Crystal	Symmetry	Case	Functional	Remark	Result
InP	F-43m, #216	Cu interstitial at the (111) ISF, charge state +1	HSE06 on r2SCAN geometries (VASP)	not checked against measurements; uncertain by about 0.005 eV from the potential step across the fault	minimum segregation energy over sites in the planar fault, for the side of the polar fault on which the defect has the lower energy, negative if bound to the fault 0.023 eV
oxygen-vacancy–fluorine complex near the amorphous SiO$_{2}$/amorphous InGaZnO$_{4}$ interface (model no. 2)	-	3.2 Å into the a-InGaZnO$_{4}$ from interface 1	HSE06	one site in one model; shallow levels aren't counted; includes a wider rearrangement of the stack	stable charge q between the valence and conduction band edges of a-InGaZnO$_{4}$ 1 e
amorphous HfO$_{2}$ with 6.7 OH/nm²	-	reaction O-H* + MoO2Cl2 → O-MoO2Cl* + HCl at a full inhibitor layer of ethanol (bound by EtOH + OH* → C2H5O* + H2O; 5.9 per nm²), slab cell with a surface area of 1.19 nm²	optB88-vdW//r2SCAN+rVV10	not checked against measurements; a surface atom is drawn up, over an unknown barrier; from a constrained structure, not a true saddle; one patch of a glass that a learned potential made; the true top may be higher	transition-state level, with the zero of energy at the separated reactants 0.39 eV; E$_{a}$ from the adsorbed state 1.08 eV; ΔE‡ shift of the TS level by the inhibitor (inhibited − uninhibited, best site on each) 1.35 eV
the first transition state in the aqueous oxidation of the Si-Ge bond of Si(SiH3)2(OH)-GeH3 (a cluster model of SiGe) by H2O2	-	3 further explicit waters, etchant at 1 mol/L, multistep oxidation; at this point: Si-O forms and H transfer	B3LYP-D4/C-PCM	-	Si-Ge bond distance (bond to the leaving group) 2.518 Å; imaginary frequency magnitude 412 cm-1; length of the forming Si–O bond 2.005 Å; angle θ between the incipient bond and the bond to the leaving group (LG) 174 deg
C54-TiSi$_{2}$(111) slab with one Rh atom substituted at the Ti site 1.0 Å below its Si-terminated surface	-	lattice parameters a < b < c	RPBE on rescaled rev-vdW-DF2 geometries	the same calculation in rev-vdW-DF2 missed its lab check on pure metals; the clean surface is partly reconstructed	Rh-for-Ti substitution energy vs. solid rhodium and titanium -0.29 eV; segregation energy E$_{seg}$ with respect to the same type of site at a depth of 4.7 Å (negative if this site is favoured) -0.99 eV
gas-phase dissociative ionization e⁻ + HfCl(NMe2)2 → HfCl(NMe2)⁺ + NMe2 + 2 e⁻	-	-	r2SCAN-D4//ωB97X-D3(BJ)	not checked against measurements	thermodynamic energy threshold E$_{thr}$ at 0 K 10.29 eV
the reaction AlBr2* → AlBr* + Br* on Al/Sc-terminated Al3Sc(111)	-	-	r2SCAN+rVV10//rev-vdW-DF2	this method puts whole depositions too far uphill	surface reaction energy ΔE, each adsorbate in its own cell -0.23 eV
neutral O atom interacting with a neutral Zn atom in vacuum	-	lowest-energy state found, with respect to the isolated atoms	scalar-relativistic CCSD(T)	not checked against measurements	E$_{int}$ at R = 0.125 Å 11407.6 eV; E$_{int}$ at R = 0.15 Å 8210.2 eV; E$_{int}$ at R = 0.2 Å 4650.7 eV; E$_{int}$ at R = 0.25 Å 2906.3 eV; E$_{int}$ at R = 0.3 Å 1958.5 eV; E$_{int}$ at R = 0.35 Å 1352.9 eV
neutral C atom interacting with a neutral Fe atom in vacuum	-	in the lowest electronic state located	scalar-relativistic r2SCAN	-	gap from the lowest to the next electron configuration found with the atoms 0.8 Å apart 0.28 eV; gap from the lowest to the next electron configuration found with the atoms 0.9 Å apart 0.28 eV; gap from the lowest to the next electron configuration found with the atoms 1 Å apart 0.69 eV; gap from the lowest to the next electron configuration found with the atoms 1.2 Å apart 0.71 eV; gap from the lowest to the next electron configuration found with the atoms 1.3 Å apart 0.24 eV; gap from the lowest to the next electron configuration found with the atoms 1.4 Å apart 0.84 eV
the gas-phase reaction TiCl4 + Si(CH3)(OSiH3)3 → Ti(CH3)Cl3 + SiCl(OSiH3)3	-	second reactant: a molecular model of a methyl; surface modeled: a low-k organosilicate	ωB97X-D3(BJ)	-	molar reaction entropy Δ$_{r}$S at T = 298 K and p = 1 bar 40.7 J/(mol K); zero-point vibrational energy contribution to the heat of reaction -5.8 kJ mol⁻¹
one sodium atom on an unsupported 1T-PtS$_{2}$ monolayer with two sulfur vacancies, one on each side, at the closest possible distance	-	-	rev-vdW-DF2 on r2SCAN+rVV10 geometries	not checked against measurements; the empty opening is metastable	permeation barrier across the sheet, referenced to the landing site 2.50 eV
gas-phase reaction RuCp(dmpd) + H2 → Ru(dmpd)H + CpH	-	dmpd: 2,4-dimethylpentadienyl	ωB97M(2)//PBE0-D3(BJ)	not checked against measurements; the saddle lies below the separated products; oxidative addition wasn't searched	one-step enthalpic barrier at 298 K, measured from the isolated reactants 198.6 kJ mol⁻¹